monoclinic Zn2SnGeN4 in No. 7, neutral zinc monovacancy (site 2 of 2), supercell size: 32 atoms / HSEsol / computed widest band gap in the vicinity of the Fermi level: 0.873 eV / computed E_LUMO − E_HOMO: 0.221 eV / total spin moment ms of the cell: 2 μB / max. atomic spin moment ms: 0.497 μB